{"compound": "cubic Pt1 Ru1 Ti1 Zn1", "space_group": "F-43m, #216", "method": "r2SCAN", "mean Bader basin volume (Ti) [Å³]": 8.8, "mean Bader basin volume (Ru) [Å³]": 17.2, "mean Bader basin volume (Pt) [Å³]": 20.0, "mean Bader basin volume (Zn) [Å³]": 10.6}
{"compound": "orthorhombic Ba3 Br2 O8 Te3", "space_group": "Pnma, #62", "method": "r2SCAN", "mean Bader basin volume (Ba) [Å³]": 25.0, "mean Bader basin volume (Te) [Å³]": 21.0, "mean Bader basin volume (Br) [Å³]": 38.6, "mean Bader basin volume (O) [Å³]": 16.5}